We ran DD-r2SCAN on calcium incorporated on the yttrium sublattice (Ca_Y) in cubic yttrium sesquioxide (Ia-3, no. 206) (Y site surrounded by 6 O atoms averaging 2.28 Å away, m_tot(q = 0) = 1 μB, m_tot(q = -1) = 0 μB) (remark: the same atoms are lower as another defect; such values missed their lab check) and found that its accepting-mode phonon energy ħΩ for charge state 0, along the 0/-1 configuration coordinate is 31 meV, its lattice relaxation energy in charge state -1, starting from the relaxed structure of charge state 0 is 1.41 eV, its Huang–Rhys factor in charge state -1, starting from the geometry of charge state 0 is 35, its accepting-mode phonon energy ħΩ for charge state -1, along the 0/-1 configuration coordinate is 36 meV and its FWHM at 0 K of the luminescence from electron capture by a centre of charge 0 is 0.57 eV.
We ran HSE06 on yttrium incorporated on the zirconium sublattice (Y_Zr) in monoclinic zirconium(IV) oxide (P2_1/c, no. 14) (total magnetic moment 2 μB for q = +1 and 1 μB for q = 0, metastable configuration at q = 0) (remark: the same atoms are lower as another defect; such values missed their lab check) and found that its accepting-mode phonon energy ħΩ for charge state +1, along the +1/0 configuration coordinate is 31 meV, its lattice relaxation energy in charge state 0, starting from the relaxed structure of charge state +1 is 1.29 eV, its Huang–Rhys factor in charge state 0, starting from the geometry of charge state +1 is 32, its accepting-mode phonon energy ħΩ for charge state 0, along the +1/0 configuration coordinate is 36 meV and its FWHM at 0 K of the luminescence from electron capture by a centre of charge +1 is 0.54 eV.
When the complex formed by germanium incorporated on the silicon sublattice and aluminum incorporated on the silicon sublattice (Ge_Si–Al_Si) in α-quartz silicon(IV) oxide (total magnetic moment 2 μB for q = +1 and 1 μB for q = 0, metastable configuration at q = +1) is calculated with HISS (remark: the pair isn't bound at some charges; such values missed their lab check), the accepting-mode phonon energy ħΩ for charge state +1, along the +1/0 configuration coordinate is 38 meV, the lattice relaxation energy in charge state 0, starting from the relaxed structure of charge state +1 is 1.60 eV, the Huang–Rhys factor in charge state 0, starting from the geometry of charge state +1 is 29 and the accepting-mode phonon energy ħΩ for charge state 0, along the +1/0 configuration coordinate is 47 meV.
When N on O's site next to a vacancy of Zn in wurtzite ZnO (P63mc) (net spin 1 μB at charge +2 and 2 μB at charge +1) is calculated with r2SCAN (remark: one charge is never the lowest (negative U); the same atoms are lower as another defect; it has rearranged away from the named sites; one vibration describes it poorly; such values missed their lab check), the accepting-mode phonon energy ħΩ for charge state +2, along the +2/+1 configuration coordinate is 55 meV and the accepting-mode phonon energy ħΩ for charge state +1, along the +2/+1 configuration coordinate is 25 meV.
When the complex formed by a missing gallium atom and oxygen incorporated on the arsenic sublattice (v_Ga–O_As) in gallium monoarsenide (μ_tot(q = 0) = 2 μB, μ_tot(q = -1) = 1 μB) is calculated with HSE06 (remark: such values missed their lab check), the accepting-mode phonon energy ħΩ for charge state 0, along the 0/-1 configuration coordinate is 10 meV, the lattice relaxation energy in charge state -1, starting from the relaxed structure of charge state 0 is 0.23 eV, the Huang–Rhys factor in charge state -1, starting from the geometry of charge state 0 is 18, the accepting-mode phonon energy ħΩ for charge state -1, along the 0/-1 configuration coordinate is 12 meV and the FWHM at 0 K of the luminescence from electron capture by a centre of charge 0 is 0.13 eV.
We ran HSE06 on Li on Al's site in alpha-Al2O3 (R-3c) (net spin 1 μB at charge +1 and 0 μB at charge 0) (remark: such values missed their lab check) and found that its accepting-mode phonon energy ħΩ for charge state +1, along the +1/0 configuration coordinate is 56 meV, its lattice relaxation energy in charge state 0, starting from the relaxed structure of charge state +1 is 1.58 eV, its Huang–Rhys factor in charge state 0, starting from the geometry of charge state +1 is 23, its accepting-mode phonon energy ħΩ for charge state 0, along the +1/0 configuration coordinate is 62 meV and its FWHM at 0 K of the luminescence from electron capture by a centre of charge +1 is 0.82 eV.
We ran DD-r2SCAN on the complex formed by magnesium incorporated on the silicon sublattice and hafnium incorporated on the silicon sublattice (Mg_Si–Hf_Si) in β-trisilicon tetranitride (total magnetic moment 1 μB for q = +1 and 0 μB for q = 0, metastable configuration at q = 0) (remark: such values missed their lab check) and found that its accepting-mode phonon energy ħΩ for charge state +1, along the +1/0 configuration coordinate is 58 meV, its lattice relaxation energy in charge state 0, starting from the relaxed structure of charge state +1 is 0.98 eV, its Huang–Rhys factor in charge state 0, starting from the geometry of charge state +1 is 13, its accepting-mode phonon energy ħΩ for charge state 0, along the +1/0 configuration coordinate is 67 meV and its FWHM at 0 K of the luminescence from electron capture by a centre of charge +1 is 0.66 eV.